Ga4Al3As7 (Imm2), neutral Al interstitial, 28-atom cell by HSE06 → theoretical electronic gap between occupied and empty levels 0.000 eV
In2Ga4AlSb7 (#44), neutral In_Sb defect (next to 1 Al and 3 Ga), 28-atom supercell by CAM-B3LYP (remark: doubtful: the moment doesn't fit the electron count, so bands are partly filled on this k-mesh) → theoretical electronic gap between occupied and empty levels 0.000 eV, net μ_spin per cell 0.750 μ_B, highest spin magnetic moment among all atomic sites 0.098 μ_B
ScCuSe2 (P2/m), Br substituting for Se (next to 2 Cu and 3 Sc), 25% Br by PBEsol → theoretical electronic gap between occupied and empty levels 0.000 eV
β-mercury sulfide (#216), Au_Hg defect, substitution level 1/27 by PBEsol → theoretical electronic gap between occupied and empty levels 0.000 eV
RuGaF6 (#148), neutral Ga_Ru defect, 32-atom supercell by HSE06 → theoretical electronic gap between occupied and empty levels 2.803 eV, net μ_spin per cell 3 μ_B, highest spin magnetic moment among all atomic sites 0.746 μ_B
Cd2Hg5Te7 (I-4m2), neutral Hg-on-Te antisite (site 2 of 4), 28-atom cell by PBEsol → theoretical electronic gap between occupied and empty levels 0.000 eV
cubic copper nitride, As_Cu defect, As doping level: 16.7% by HSE06 → theoretical electronic gap between occupied and empty levels 0.000 eV
ordered InTe0.5S0.5, P_S defect in a sheet, substitution level 1/9 by HSE12 → theoretical electronic gap between occupied and empty levels 1.084 eV, net μ_spin per cell 1 μ_B, highest spin magnetic moment among all atomic sites 0.467 μ_B
SrMnSn (#129), neutral V_Sr defect, 24-atom supercell by PBEsol → theoretical electronic gap between occupied and empty levels 0.000 eV
CuHg2GaSe4 (I-42m), Cd substituting for Hg, 1 in 8 by r2SCAN → theoretical electronic gap between occupied and empty levels 0.000 eV
BaCu6SeTe6 (#3) by BEEF-vdW → theoretical electronic gap between occupied and empty levels 0.000 eV
ordered Sn0.1875Si0.8125 (#6), Pb_Sn defect (site 2 of 3), substitution level 1/6 by PBEsol → theoretical electronic gap between occupied and empty levels 0.000 eV